Crystal	Symmetry	Method	Remark	Result
Er6CoBr10	P-1	r2SCAN+rVV10	may be too low, without LO-TO splitting	highest phonon frequency ω_max 279 cm-1
chalcopyrite zinc germanium diarsenide	I-42d, no. 122	r²SCAN	-	combined compliance S11 + S12 (0 K) 8.89 1/TPa; compliance coefficient S13 (0 K) -4.03 1/TPa; compliance coefficient S33 (0 K) 12.9 1/TPa